Calculated properties

At the r2SCAN meta-GGA level, Li diffusing by the vacancy mechanism in zirconium (Zr) (P63/mmc) (on Zr's site, paired with a vacancy of Zr) shows a local magnetic moment on Li in the most stable configuration of 0 μ_B, a ΔV_rel (ground state) of -14.7 Å3 and a nearest lithium-zirconium separation in the lowest-energy state of 3.15 Å. According to r2SCAN meta-GGA, Li migration by the interstitial mechanism in Ti (P63/mmc) has a Li magnetic moment at the saddle point of 0.02 μ_B, a relaxation volume ΔV_rel at the transition state of 15.0 Å3 and a shortest Li-Ti interatomic distance at the saddle point of 2.38 Å. At the r2SCAN meta-GGA level, Li diffusing by the vacancy mechanism in hafnium (Hf) (P63/mmc) (on Hf's site, paired with a vacancy of Hf) shows a Li magnetic moment at the saddle point of 0.01 μ_B, a relaxation volume ΔV_rel at the transition state of -14.3 Å3 and a shortest Li-Hf interatomic distance at the saddle point of 2.91 Å.